Computed values

r²SCAN gives Rh_Mg in cubic magnesium germanide (6.25% Rh) (remark: doubtful) a net spin moment of the cell of 0.185 μB and a largest spin moment on one atom of 0.086 μB.

HSE predicts that La_Eu (site 3 of 3) in europium(III) oxide (Eu2O3) [C2/m, #12] (1 in 12) has a net spin moment of the cell of 66 μB and a largest spin moment on one atom of 5.961 μB.

r2SCAN-L predicts that neutral Va_N (site 1 of 8) in ordered Sc0.125Ga0.625Al0.25N [Cm, #8] (32-atom cell) has a net spin moment of the cell of 0.999 μB and a largest spin moment on one atom of 0.163 μB.

rMS-RPBEl predicts that As substituting for Se in MgCdSe2 [P-4m2] (1 in 16) has a net spin moment of the cell of 0.999 μB and a largest spin moment on one atom of 0.253 μB.

HISS predicts that Br_O (2-fold site) in magnesium metavanadate (MgV2O6) [C2/m, #12] (1 in 36) has a net spin moment of the cell of 1 μB and a largest spin moment on one atom of 0.770 μB.

BEEF-vdW gives Se_I (3-fold site) in SrIn2I4 (strontium indium iodide) [C2/m, #12] (1 in 20) a net spin moment of the cell of 1.003 μB and a largest spin moment on one atom of 0.241 μB.

GGA-PBEsol gives Mg_Na (site 1 of 2) in KNa2LaCl6 (potassium sodium lanthanum chloride) [R3, #146] (1 in 6) (remark: doubtful: the moment doesn't fit the electron count, so bands are partly filled on this k-mesh) a net spin moment of the cell of 0.814 μB and a largest spin moment on one atom of 0.297 μB.

LDA predicts that In_Cd (next to 3 S and 1 Se) in Cd6S4SeTe [R3, #146] (1 in 12) (remark: doubtful: the moment doesn't fit the electron count, so bands are partly filled on this k-mesh) has a net spin moment of the cell of 0.782 μB and a largest spin moment on one atom of 0.176 μB.